Calculated properties

At the r2SCAN+U level, CuZnW2O8 (copper zinc tungsten oxide) in P1, no. 1 shows a density ρ of 7.83 g/cm3 and an energy relative to competing phases of 10 meV/atom.